compound; system; method; remark; result
CCHCHCH(O)CC(ads) → CCHCHCHO(ads) + C2(ads) on Mo(321); -; harmonic transition-state theory on optB88-vdW//rev-vdW-DF2; "the same calculation in rev-vdW-DF2 missed its lab check on barriers; the barrier may be too low, as DFT didn't follow the whole path"; "log10(kf/s⁻¹) at 200 °C 8.8; log10(kf/s⁻¹) at 300 °C 9.7; log10(kf/s⁻¹) at 400 °C 10.2; log₁₀(k_−1/s⁻¹), reverse step, per site with θ = 1 for each reacting adsorbate, T = 300 °C 3.9"
the reaction Ru(C6H6)(chd)* → Ru(cyclo[CCHCHCHCHCH])(chd)* + H* on Ru(0001) precovered with 1.3 chd per nm²; 1.59 nm² cell, chd: 1,3-cyclohexadiene; harmonic transition-state theory on r²SCAN+rVV10//rev-vdW-DF2; "the same calculation in rev-vdW-DF2 missed its lab check on clean surfaces' barriers; the search may have missed a lower arrangement of the layer; may be too fast, as any rise to the separated fragments isn't counted"; "log10(kf/s⁻¹) at 200 °C 7.0; log10(kf/s⁻¹) at 300 °C 8.1; log10(kf/s⁻¹) at 400 °C 8.9"